First-principles data

DD-PBE0 on HSE06 geometries gives Sn_Hf–C_O in monoclinic HfO2 (charge -1, spin 1/2, on the O site with 4 Hf at a mean 2.20 Å, about C1 symmetry, nucleus: Hf with 6 O at 2.03 to 2.28 Å and 1 C at 2.24 Å, 2.24 Å from the atom with the most spin) (remark: this charge is never the stable one; the isotropic part lacks core polarization) an isotropic hyperfine coupling constant of ¹⁷⁷Hf of 64.8 MHz and an axial part (A∥ − A_iso)/2 of the ¹⁷⁷Hf hyperfine tensor of 8.08 MHz.

PBEsol on HSE06 geometries predicts that W_Hf–Sr_Hf in ordered Hf0.5Zr0.5O2 in Pc (polar orthorhombic phase, Hf and Zr in alternate (001) planes, charge -2, spin 1, about C1 symmetry, nucleus: Hf with 7 O at 2.04 to 2.24 Å, 3.47 Å from the atom with the most spin) (remark: hardly checked against measurements for such a metal; the isotropic part lacks core polarization) has an isotropic hyperfine coupling constant of ¹⁷⁷Hf of 8.66 MHz and an axial part (A∥ − A_iso)/2 of the ¹⁷⁷Hf hyperfine tensor of 0.34 MHz.